Simulation summary

tetragonal FeSbO4 (iron antimonate) [I41md], NSP calculation by mBEEF (remark: doubtful: it includes the strain energy of another functional's geometry) → energy relative to the ferromagnetic start 303.0 meV per Fe atom
rhombohedral Fe6InSi [R-3m], NSP calculation by DFT-r2SCAN (remark: doubtful: it includes the strain energy of another functional's geometry) → energy relative to the ferromagnetic start 773.7 meV per Fe atom
monoclinic Fe3Au8 [C2/m], NSP calculation by rVV10 (remark: doubtful: it includes the strain energy of another functional's geometry) → energy relative to the ferromagnetic start 1069 meV per Fe atom
gupeiite (triiron silicide), opposite spins on successive (110) layers by rev-vdW-DF2 (remark: doubtful: it includes the strain energy of another functional's geometry) → energy relative to the ferromagnetic start 95.40 meV per Fe atom
orthorhombic FeSnPb [Ima2], opposite spins on successive (100) layers by BLYP (remark: doubtful: it includes the strain energy of another functional's geometry) → energy relative to the ferromagnetic start 262.9 meV per Fe atom
BaFePtO6 [P-31c], spins alternating (0001) planes by DFT (LDA) (remark: doubtful: it includes the strain energy of another functional's geometry) → energy relative to the ferromagnetic start 16.94 meV per Fe atom
FeGa2S4 [P-3m1], no spin by DFT (LDA) (remark: doubtful: it includes the strain energy of another functional's geometry) → energy relative to the ferromagnetic start -748.8 meV per Fe atom
cubic Be5Fe [F-43m], NSP calculation by RPA@PBEsol (remark: doubtful: it includes the strain energy of another functional's geometry) → energy relative to the ferromagnetic start 97.60 meV per Fe atom
rhombohedral CdFeC2O6 [R-3], opposite spins on successive (10-11) layers by DFT-HSE06 (remark: doubtful: it includes the strain energy of another functional's geometry) → energy relative to the ferromagnetic start -101.9 meV per Fe atom
orthorhombic FePt5 [Cmmm], NSP calculation by DFT (LDA) (remark: doubtful: it includes the strain energy of another functional's geometry) → energy relative to the ferromagnetic start 925.9 meV per Fe atom
FeZn6 [Fm-3m], no spin by DFT-HSE06 (remark: doubtful: it includes the strain energy of another functional's geometry) → energy relative to the ferromagnetic start 1173 meV per Fe atom
LaFeSnN [P4/nmm], no spin by SOGGA11 (remark: doubtful: it includes the strain energy of another functional's geometry) → energy relative to the ferromagnetic start 484.2 meV per Fe atom
monoclinic CaFeSi2O6 [C2/c], opposite spins on successive (001) layers by PBEsol+U (remark: doubtful: it includes the strain energy of another functional's geometry) → energy relative to the ferromagnetic start -427.0 meV per Fe atom
tetragonal Fe4N3 [I4/mmm], NSP calculation by rMS-RPBEl (remark: doubtful: it includes the strain energy of another functional's geometry) → energy relative to the ferromagnetic start 239.7 meV per Fe atom
monoclinic ordered FeIn0.5Ga1.5Se4 [C2], NSP calculation by rev-vdW-DF2 (remark: doubtful: it includes the strain energy of another functional's geometry) → energy relative to the ferromagnetic start 937.4 meV per Fe atom
orthorhombic FePdB2 [Imma], opposite spins on successive (010) layers by DFT-r2SCAN (remark: doubtful: it includes the strain energy of another functional's geometry) → energy relative to the ferromagnetic start -74.65 meV per Fe atom
trigonal Cs2FeF6 [P-3m1], opposite spins on successive (10-10) layers by DFT-r2SCAN (remark: doubtful: it includes the strain energy of another functional's geometry) → energy relative to the ferromagnetic start 1.40 meV per Fe atom
tetragonal Fe2Si (diiron silicide) [P4/mmm], NSP calculation by r²SCAN-L (remark: doubtful: it includes the strain energy of another functional's geometry) → energy relative to the ferromagnetic start 240.3 meV per Fe atom
orthorhombic Fe2Pd7 [Fmmm], opposite spins on successive (010) layers by DFT-r2SCAN (remark: doubtful: it includes the strain energy of another functional's geometry) → energy relative to the ferromagnetic start 64.49 meV per Fe atom
monoclinic Fe5Al [C2/m], NSP calculation by DFT (LDA) (remark: doubtful: it includes the strain energy of another functional's geometry) → energy relative to the ferromagnetic start 5.09 meV per Fe atom
tetragonal Fe2InSi [P4/mmm], NSP calculation by DFT-PBEsol → energy relative to the ferromagnetic start 17.03 meV per Fe atom
monoclinic Fe8Al2Si [C2/m], NSP calculation by rMS-RPBEl (remark: doubtful: it includes the strain energy of another functional's geometry) → energy relative to the ferromagnetic start 320.6 meV per Fe atom
tetragonal Sr2Fe2OSe2F2 [I4/mmm], opposite spins on successive (101) layers by DFT (LDA) (remark: doubtful: it includes the strain energy of another functional's geometry) → energy relative to the ferromagnetic start 38.52 meV per Fe atom
Ag2AlFeCl6I2 [P1], no spin by DFT (LDA) (remark: doubtful: it includes the strain energy of another functional's geometry) → energy relative to the ferromagnetic start 1502 meV per Fe atom